First-principles data

| Crystal | Symmetry | Case | Theory | Average DOS within approximately ±0.2 eV of the Fermi level [states/eV per atom] |
|---|---|---|---|---|
| ZrTi₂Te₆ | P-31m | - | HISS | 0.188 |
| HfNb₄ | R-3m | lattice fixed to that of TiNb₄ | BLYP | 1.481 |